Simulation summary

| Crystal | Space group | System | Functional | Remark | Result |
|---|---|---|---|---|---|
| magnesium titanium nitride (Mg$_2$Ti$_4$N$_3$) | R$\bar{3}$m | (0001) facet, slab: large | the study of adsorption in BEEF-vdW (on RPBE's structures) | - | spread of the adsorption energy of H over BEEF-vdW's ensemble 0.15 eV |
| cadmium beryllium sulfide (CdBe$_2$S$_3$) | Cmc2$_1$ | P$_\text{S}$ defect | r2SCAN+rVV10, against HSE06's band edges | - | defect's acceptor level, above the valence-band top 1.33 eV; defect's deepest level, from the nearer band edge 1.33 eV; peak energy of the acceptor's emission 2.51 eV; defect's classical barrier to capture 3.81 eV |
| ScHgAgCaO$_4$ | P2/m | Na$_\text{Ca}$ defect | r2SCAN, against HSE06's band edges | - | dopant acceptor level above the valence-band top 0.53 eV; defect's deepest level, from the nearer band edge 0.53 eV |
| VNiSi | P-62m | no spin | DFT (r2SCAN) | - | density 6.38 g/cm³; cohesive energy 5.20 eV/atom; states at Fermi level 1.235 per eV per atom |
| InCaPTe | P6$_3$mc | - | r2SCAN+rVV10 | - | density 4.59 g/cm³; energy above competing phases 226 meV/atom; cohesive energy 3.64 eV/atom |
| lithium beryllium vanadium oxide (LiBeVO$_4$) | I$\bar{4}$ | - | DFT (r2SCAN) | - | bulk modulus 63 GPa |
| K2NiF4-type AlNdCaO$_4$ | I4mm | - | DFT (r2SCAN) | 4f moments left out | net moment 0.00 μB/atom |
| Ti15S28 | R32 | (0001) surface | r2SCAN+rVV10 | - | surface energy 0.15 J/m2 |
| pyrite-type iridium oxide | - | neutral V$_\text{O}$ defect, O-rich | DFT (r2SCAN) | - | defect formation energy 4.06 eV |
| Sc$_8$TlSe$_3$S$_9$ | P$\bar{3}$m1 | temperature: 300 | Boltzmann equation in r2SCAN | - | mean width of the phonons, as a share of their frequency, at 300 K by the Boltzmann equation in r2SCAN 1.73 %; share of the lattice thermal conductivity that is tunnelling between modes at 300 K by the Boltzmann equation in r2SCAN 10.44 % |
| TlHg$_2$Ca$_4$CsC$_{16}$ | P$\bar{3}$m1 | - | r2SCAN+rVV10 | - | shear modulus 55 GPa; Young's modulus 136 GPa |
| Al$_2$O$_5$Te | P$\bar{1}$ | - | DFT (r2SCAN) | - | volume 11.7 Å³/atom |
| copper zinc aluminum sulfide (CuZn$_2$AlS$_4$) | I$\bar{4}$ | - | hybrid DFT (HSE06) | - | computed least direct gap 2.98 eV; density 3.76 g/cm³; energy above competing phases 4 meV/atom |
| magnesium zinc molybdenum oxide (MgZnMo$_4$O$_8$) | F$\bar{4}$3m | - | r2SCAN+U | - | largest atomic moment 1.74 μB; magnetisation 0.00 T; lead of parallel spins over the best other order -221 meV per magnetic atom |
| AlIr2O6 | P42/mnm | - | DFT (r2SCAN) | - | volume 10.0 Å³/atom |
| Nb6CuTe | Pm-3 | (110) surface | DFT (r2SCAN) | - | surface energy 1.86 J/m2 |